{"compound": "CuCsPo", "space_group": "C2/m", "method": "r2SCAN+SOC", "valence-band spin-splitting energy [meV]": 0.00, "spin-splitting coefficient αVB [eV Å]": 0.00, "magnitude of the conduction-band spin splitting [meV]": 0.00, "CB spin-splitting coefficient α [eV Å]": 0.00}
{"compound": "BiSn2InAu4", "space_group": "I4/mmm", "method": "r2SCAN", "real permittivity ε′ at 633 nm": -30, "imaginary permittivity ε″ at 633 nm": 18}
{"compound": "Pt2V3Ti3", "space_group": "R32", "method": "r2SCAN", "stiffness matrix element C11 [GPa]": 311, "stiffness matrix element C12 [GPa]": 121, "stiffness matrix element C13 [GPa]": 124, "stiffness matrix element C33 [GPa]": 297, "stiffness matrix element C44 [GPa]": 101, "stiffness matrix element C14 [GPa]": 8.5}
{"compound": "NpTl2Cl4F2", "space_group": "C2/m", "method": "r2SCAN+rVV10", "CBM effective mass [m0]": 13.00}
{"compound": "NaKRb2I4", "space_group": "P2/m", "method": "r2SCAN+rVV10 shifted to the HSE06 gap", "refractive index extrapolated to infinite wavelength": 1.74, "high-frequency relative permittivity": 3.03, "refractive index at a wavelength of 589 nm": 1.78, "long-wavelength birefringence": 0.004, "birefringence at 589 nm": 0.004, "Vd": 26}
{"compound": "CoRh2Ga4", "space_group": "R-3m", "method": "r2SCAN", "stiffness matrix element C11 [GPa]": 245, "stiffness matrix element C12 [GPa]": 125, "stiffness matrix element C13 [GPa]": 107, "stiffness matrix element C33 [GPa]": 244, "stiffness matrix element C44 [GPa]": 39.2, "stiffness matrix element C14 [GPa]": -7.2}
{"compound": "Mn3MoN", "space_group": "Pm-3m", "method": "r2SCAN", "max. atomic-sphere spin moment ms [μ_B]": 2.75}
{"compound": "CaSb3", "space_group": "C2/m", "method": "r2SCAN+rVV10", "real permittivity ε′ at 633 nm": 16, "imaginary permittivity ε″ at 633 nm": 26}
{"compound": "C7H8N6O2S", "space_group": "P-1", "method": "r2SCAN+rVV10", "stiffness matrix element C45 [GPa]": -2.2, "stiffness matrix element C46 [GPa]": -3.6, "stiffness matrix element C56 [GPa]": -2.7}
{"compound": "SnRh2Mg", "space_group": "Fm-3m", "method": "r2SCAN", "DOS at EF with SOC [per eV per atom]": 0.39}
{"compound": "ordered YSb0.5P0.5", "space_group": "R-3m", "method": "HSE06", "calculated energy gap [eV]": 0.00}
{"compound": "pentacopper silicide", "space_group": "P-62m", "method": "r2SCAN", "real permittivity ε′ at 633 nm": -13, "imaginary permittivity ε″ at 633 nm": 12}